Within DD-PBE0 on HSE06 geometries, Mg on Al's site next to Mg on Al's site in α-Al2O3 (R-3c) (charge 0, spin 1, about Ci symmetry) is found to have a combined contribution of all aluminum atoms to the net spin magnetisation of -0.03 electrons, a combined contribution of all magnesium atoms to the net spin magnetisation of 0.01 electrons and a combined contribution of all oxygen atoms to the net spin magnetisation of 2.02 electrons.